DFT results

| Formula | Symmetry | System | Functional | Result |
|---|---|---|---|---|
| CaLaO4(010) surface | Cm | 4.0 Å thick film | DFT-r2SCAN | density of states N(E) averaged over approximately EF ± 0.2 eV 1.050 states/eV per atom |
| ZnGa3Al12 | P4/mmm | neutral N interstitial, 32-atom host supercell | DFT-r2SCAN | density of states N(E) averaged over approximately EF ± 0.4 eV 0.349 states/eV per atom |